Computed values

Compound	Method	Remark	Result
Cu transport along the (112̄2)/[11̄00] symmetric tilt grain boundary in hexagonal close-packed Ru	DFT (PBEsol)	the same calculation in r2SCAN missed its lab check	activation enthalpy of diffusion in the [11̄00] direction, including any defect formation enthalpy 4.29 eV; activation enthalpy of diffusion in the [112̄3̄] direction, including any defect formation enthalpy 3.71 eV; change in diffusion activation energy from bulk to boundary (direction of lowest activation energy) -1.31 eV; effective boundary activation energy with segregation, Q_gb + E_seg, minus the bulk activation energy (lowest-Q direction) -1.58 eV
H diffusion along the Σ11 (332)[1-10] symmetric tilt grain boundary in bcc Mo	DFT (PBEsol)	the same calculation in r2SCAN missed its lab check	activation enthalpy of diffusion in the [11̄0] direction, including any defect formation enthalpy 0.81 eV; activation enthalpy of diffusion in the [113̄] direction, including any defect formation enthalpy 0.31 eV; change in diffusion activation energy from bulk to boundary (direction of lowest activation energy) 0.14 eV; effective boundary activation energy with segregation, Q_gb + E_seg, minus the bulk activation energy (lowest-Q direction) -0.71 eV